DFT results

α-cristobalite SiO2(101) with a single-silanol density of 4.9 nm⁻², band of the O-H stretch of hydrogen-bonded OH bonded to Si (one mode per cell) at the reacting site after the step O-SiMe3* + AlCl3 → O-AlCl2* + SiMe3Cl (earlier: SiMe3(NMe2) binds at O-H and loses NMe2 as HNMe2), slab model with a cell area of 1.6 nm² by PBEsol (remark: not checked against measurements; the product may have lower forms) -> infrared intensity (per cell, field normal to the surface) 300 km/mol